DFT results

Q: What does r2SCAN+rVV10 give for the reaction O-H* + O-Co(iPr-amd)* → (O)2Co* + HiPr-amd (later ligand exchange; following O-H* + Co(iPr-amd)2 → O-Co(iPr-amd)* + HiPr-amd; the grafted Co is bonded to one O of the surface; iPr-amd = N,N'-diisopropylacetamidinato) on amorphous SiO2 surface bearing 4.1 OH groups per nm² (surface supercell of 1.45 nm²) (remark: may be largely strain; one patch of a glass that a learned potential made; the reference surface isn't in its lowest form)?
A: The length of the new Co-O bond in the product is 1.78 Å.